Computed values

compound & space group & case & method & result \\
\hline
CsRbCa2Bi2 & P4mm & neutral Bi vacancy (site 1 of 2), 24-atom cell & r2SCAN & net spin moment of the cell 1 μB; largest spin moment on one atom 0.053 μB \\
orthorhombic Pb3SrTe4 & Cmmm & neutral strontium vacancy, 32-atom supercell & HSE06 & computed widest gap near the Fermi level 1.356 eV; computed gap between filled and empty levels 0.000 eV \\
tetragonal GaInMg14 & P4/mmm & neutral nitrogen interstitial defect, 64-atom simulation cell, with respect to the elemental phases & PBEsol & formation energy -1.4 eV \\
orthorhombic RhYMg & Pnma & - & SevenNet-0 (machine-learned potential) & volume 21 Å³ per atom \\
cubic GaCoTaLi & F-43m & - & HSE06 & computed smallest direct gap 1.998 eV \\
CdZn4Te5 & Cm & - & r2SCAN & computed widest gap near the Fermi level 1.586 eV; computed gap between filled and empty levels 1.586 eV \\
tetragonal PtFe4 & I4/m & cobalt atom occupying a platinum lattice site, substituted fraction x = 1/5 & r2SCAN+rVV10 & density of states within about 0.4 eV of the Fermi level 0.493 states/eV per atom; spin polarisation near the Fermi level -46.74 %; net spin moment of the cell 60.6 μB; largest spin moment on one atom 2.979 μB \\
orthorhombic Cu2NaKS2 & Imm2 & - & HSE06 & density 3.456 g/cm³; mean distance to the nearest neighbour 2.551 Å; lattice constant a 3.954 Å; lattice constant b 17.82 Å; lattice constant c 6.910 Å; mean distance from K to its 12 nearest neighbours 3.212 Å \\
orthorhombic CuYCaTe3 & Cmcm & zirconium atom occupying an yttrium lattice site, substituted fraction x = 1/6 & PBEsol & computed gap between filled and empty levels 0.000 eV \\
Ga7P3Sb4 & Cm & neutral P-on-Ga antisite (site 4 of 7), 42-atom cell, from the pure elements & PET-MAD-S 1.6 (machine-learned potential) & formation energy 2.0 eV \\
TaNbMoMn & P4mm & - & PET-OMat-S (machine-learned potential) & lowest optical phonon at the zone centre (negative if imaginary) 102.5 cm⁻¹ \\
monoclinic KRbSb2S4 & C2 & germanium atom occupying an antimony lattice site (site 2 of 2), substituted fraction x = 1/8 & HSE06 & substitution energy 0.7 eV \\